Computed values

Q: What does PBEsol give for the neutral aluminum vacancy in Mg-Sc-Au-Al compound Mg₂ScAu₄Al (R3̄m) (relative to the pure elements, supercell of 32 atoms)?
A: The ΔEf is 1.53 eV.

Task: estimate the HSE06 result for SnSiGe₂ (Pmc2₁) (remark: doubtful: it includes the strain energy of another functional's geometry).
Answer: formation energy per atom 0.07 eV atom⁻¹

Q: What does MS2 give for a two-dimensional crystal of hafnium telluride (HfTe₂) (R3̄m) (1 ML)?
A: The DOS within ~0.2 eV of EF is 0.266 states/eV per atom.

Task: estimate the r2SCAN+rVV10 result for a zinc substitutional on aluminum in Ag-Al compound Ag₇Al (P4/mmm) (1 in every 4 substituted) (remark: doubtful).
Answer: DOS within ~0.4 eV of EF 0.284 states/eV per atom

Q: What does SOGGA give for Mg₄TeS₃ (Amm2)?
A: The mean electronic dielectric constant ε∞ is 4.526 and the orientationally averaged refractive index in the long-wavelength limit is 2.127.

Task: estimate the r2SCAN result for titanium rhodium aluminum carbide (Ti₇RhAl₄C₄) (Aem2) (distant pair).
Answer: d_min(Rh–Rh) 5.153 Å

Q: What does r2SCAN give for a neutral Ca vacancy in Rb2CaMgSb2 (P-4m2) (24-atom cell)?
A: The mean radial displacement of the defect's first coordination shell (positive outward) is -0.098 Å and the largest host-atom relaxation distance is 0.149 Å.

Q: What does r2SCAN+D3(BJ) give for AsS₂ (P3̄m1)?
A: The bulk modulus K is 45 GPa.

Q: What does HSE06 give for the (100) surface of La2GeS5 (Pbam) (7.7 Å film)?
A: The E_vac − E_VBM is 6.70 eV.

Q: What does HSE06 give for Sb substituting for Li in ferroelectric LiNbO3 (R3c) (1 in 8) (remark: doubtful: the moment doesn't fit the electron count, so bands are partly filled on this k-mesh)?
A: The computed largest spacing between adjacent energy levels near the Fermi level is 2.527 eV, the computed energy separation between the highest filled and lowest empty states is 0.000 eV, the cell spin magnetic moment is 0.750 μ_B and the maximum spin magnetic moment on a single atom is 0.174 μ_B.
In the lab, undoped LiNbO3 (R3c) shows a band gap of 4.0 eV (approximate value).

Q: What does optB88-vdW give for In2SiO (Fdd2) (remark: doubtful: the average over energy may be far from the value at the Fermi level itself, and can even change the other way)?
A: The DOS within ~0.4 eV of EF is 0.148 states/eV per atom.

Q: What does PBEsol give for the neutral beryllium vacancy (site 1 of 2) in magnesium beryllium cadmium sulfide (Mg₂BeCdS₄) (R3m) (relative to the pure elements, supercell of 64 atoms)?
A: The ΔEf is 3.84 eV.

Task: estimate the BEEF-vdW result for a (1 0 0)-oriented surface of Ni-Au-In compound NiAu₂In (I4/mmm) (d_slab = 4.0 Å).
Answer: computed bandgap 0.00 eV

Q: What does PBEsol give for a phosphorus substitutional on nitrogen in CrNbCN (P4/mmm) (1 in every 8 substituted)?
A: The DOS within ~0.4 eV of EF is 0.444 states/eV per atom, the cell spin magnetic moment is 0.000 μ_B and the maximum spin magnetic moment on a single atom is 2.164 μ_B.

Task: estimate the HSE06 result for the Y-Ni-Ga compound Y₄Ni₃Ga (Pmm2).
Answer: computed bandgap 0.00 eV

Task: estimate the r2SCAN+SOC result for a neutral W-on-Zn antisite in W2Rh3Zn (P4/mmm) (24-atom cell, from the pure elements) (remark: doubtful: it includes the strain energy of another functional's geometry).
Answer: ΔEf 1.31 eV

Task: estimate the vdW-DF result for lanthanum yttrium selenide (La₆YSe₈) (I4/mmm).
Answer: DOS within ~0.4 eV of EF 0.543 states/eV per atom

Q: What does MACE-MPA-0 (machine-learned potential) give for TlAlSe2 (I4/mcm)?
A: The cell volume per atom is 27.6 Å³/atom.

Q: What does r2SCAN give for neutral palladium on the zinc site in V-Pd-Zn compound VPd₂Zn (P4/mmm) (periodic cell with 32 atoms)?
A: The DOS within ~0.4 eV of EF is 0.668 states/eV per atom.

Task: estimate the PBEsol result for Sb substituting for Si (site 2 of 2) in SiO2 (Cc) (1 in 12).
Answer: energy of substitution 6.26 eV

Q: What does GAM give for the neutral chlorine vacancy in Al₂Te₂ClBr (Cm) (periodic cell with 36 atoms)?
A: The cell spin magnetic moment is 0.998 μ_B and the maximum spin magnetic moment on a single atom is 0.207 μ_B.

Q: What does r2SCAN give for the Nb-In compound Nb₂In (P2₁/m) (remark: doubtful: the average over energy may be far from the value at the Fermi level itself, and can even change the other way)?
A: The DOS within ~0.4 eV of EF is 0.660 states/eV per atom.

Q: What does HSE06 give for a (0 0 1)-oriented surface of zinc selenide (ZnSe) (P4₂/mnm) (d_slab = 12.0 Å)?
A: The computed bandgap is 2.92 eV.
As measured, bulk ZnSe (F-43m) has a band gap of 2.7 eV (bulk).

Q: What does MACE-MPA-0 (machine-learned potential) give for Ba₂Au₄SiGeS₄Se₄ (P2)?
A: The formation energy per atom is -0.76 eV atom⁻¹.